DFT (r2SCAN) gives the point defect $\mathrm{Cl_{P}}$ in indium phosphide (neutral, Cl relaxed off-center, resembling a vacancy-interstitial pair) a length of each of the 2 shortest Cl–In contacts, counting neighbors of Cl and of its unrelaxed position of 2.60 Å and a distance r(Cl–In) to the 3rd–4th nearest In (counting atoms neighbouring Cl or its initial position) of 3.13 Å.